Calculations on Al₄N₂PAs (space group Cm) with PBEsol yield a formation energy of -0.6 eV/atom.

With PET-OMat-S (machine-learned potential), we obtain for Ta₃MoW₂B₆ (space group C2) a formation energy of -0.6 eV/atom.

With MS-PBEl, we obtain for TiCu₃ (space group Fm3̄m) a formation energy of -0.1 eV/atom.

With HSE06, we obtain for SnPbGe₇Si (space group Cm) a formation energy of 0.1 eV/atom.

Calculations on ScGe₂GaSeS₄ (space group Cm) with MACE-MPA-0 (machine-learned potential) yield a formation energy of -0.7 eV/atom.

Experiment gives SiO2 (alpha quartz, P3121) a formation enthalpy of -910.94 kJ/mol. With r2SCAN, we obtain for SiO2 (space group I-4) a formation energy of -3.0 eV/atom.

With optB88-vdW, we obtain for Hf₂Ti₂Se₅S₃ (space group P1) (remark: doubtful: it includes the strain energy of another functional's geometry) a formation energy of -1.4 eV/atom.

Calculations on K₂NaAgF₆ (space group Fm3̄m) with WC (remark: doubtful: it includes the strain energy of another functional's geometry) yield a formation energy of -2.1 eV/atom.

With PBEsol, we obtain for Pd₈Ga (space group I4/mmm) a formation energy of -0.2 eV/atom.

Calculations on La2Ru3Co (space group R-3m) with BEEF-vdW yield a formation energy of -0.1 eV/atom.

Calculations on Ti₃VC₂Si₂ (space group P3m1) with PBEsol yield a formation energy of -0.8 eV/atom.

Calculations on InGa₂Al₂N₅ (space group R3m) with PBEsol yield a formation energy of -0.7 eV/atom.

Calculations on HgBeZn2S4 (space group R3m) with HSE06 (remark: doubtful: it includes the strain energy of another functional's geometry) yield a formation energy of -0.8 eV/atom.

Calculations on AuBO2 (space group I-42d) with PBEsol yield a formation energy of -1.1 eV/atom.

Calculations on La₄GeP (space group P4/mmm) with PET-MAD-S 1.6 (machine-learned potential) yield a formation energy of -0.8 eV/atom.

Calculations on ZrTiN₂ (space group P6̄m2) with RPA@r2SCAN yield a formation energy of -1.7 eV/atom.